1. Ga2AlP3 (P3m1): DFT (LDA) (remark: doubtful: it includes the strain energy of another functional's geometry) ΔHf -0.45 eV atom⁻¹
2. titanium tungsten rhenium sulfide TiW2ReS8 (Pmm2): r2SCAN+D3(BJ) DOS within ~0.4 eV of EF 0.339 states/eV per atom
3. tungsten nitride WN (P63mc), (10-10)-oriented surface, 5.0 Å thick: r2SCAN+rVV10 work function φ 4.99 eV [expt.: WN (phase not stated): work function = 5 eV (capacitor top electrode material)]
4. Sc3GaO6 (R-3): DFT-PBEsol ρ 4.300 g/cm^3, mean NN distance 2.026 Å, a 5.251 Å, c-axis length 14.58 Å, average distance from Sc to its 6 nearest neighbors 2.127 Å, average distance from Ga to its 6 nearest neighbors 2.012 Å
5. (11-20) CuPt-ordered GaP0.5As0.5 surface, 8.0 Å thick: WC E_vac − E_CBM 4.12 eV
6. TiSSe, sulfur-site arsenic (AsS) in a sheet, 8.33% As-doped: DFT-PBE separation of the outermost nuclei along the surface normal 3.181 Å, average distance from the dopant site to its 3 nearest neighbors 2.517 Å, areal strain based on area per atom -0.109 %
7. cobalt zinc silicide Co3ZnSi5 (P3m1): DFT-PBE a 3.788 Å, c-axis length 9.584 Å
8. ZrSiC2 (R3m), zirconium-site hafnium (HfZr), site fraction 1/7: HSE06@PBE calculated max. energy gap near EF 1.944 eV, calculated electronic gap between occupied and empty levels 1.944 eV
9. Hg2SSe (P-4m2), neutral S vacancy, 32-atom cell, from the pure elements: DFT (LDA) (remark: doubtful: it includes the strain energy of another functional's geometry) defect formation enthalpy ΔHf 2.72 eV
10. gallium phosphide GaP (R-3m), neutral phosphorus-on-gallium antisite defect (PGa), in-plane strain: +0.75% biaxial, plane: (0001), cell size: 28 atoms, μ_P at the P-rich limit: DFT-PBEsol defect formation enthalpy ΔHf 1.47 eV
11. Si3As4 (P-43m): RPBE atomic volume 22.8 Å3/atom
12. 1T-TaS2 (P-3m1), sheet, 1 layer: DFT-r2SCAN DOS within ~0.2 eV of EF 0.522 states/eV per atom